First-principles data

| compound | case | functional | remark | log10 of the net rate per site in s⁻¹ at 150 °C, ignoring competing reactions | log10 of the net rate per site in s⁻¹ at 250 °C, ignoring competing reactions | log10 of the net rate per site in s⁻¹ at 350 °C, ignoring competing reactions | log10 of the net rate per site in s⁻¹ at 450 °C, ignoring competing reactions |
|---|---|---|---|---|---|---|---|
| amorphous Al2O3 with 7.2 OH per nm² | reaction SiMe3(NMe2) → SiMe3* + NMe2* (SiMe3(NMe2) = (dimethylamino)trimethylsilane), 1.11 nm² cell, gas at 10 Pa | transition-state theory on r2SCAN+rVV10 | this method missed its lab check on sticking probabilities; one patch of a glass that a learned potential made; the product can fall back, so it assumes a further step that takes 1 s; the slab has a lower form; with estimated vibrations | -17.4 | -17.1 | -16.9 | -16.8 |